Computed values

When RuAsTe in P2₁/c is calculated with r²SCAN, the ⟨d⟩ from the Te site to its 4 NNs is 2.612 Å.